DFT results

According to r2SCAN+rVV10, Sr2Sn3Bi3 [P-62m] has a N(EF) including spin-orbit coupling of 0.47 per eV per atom.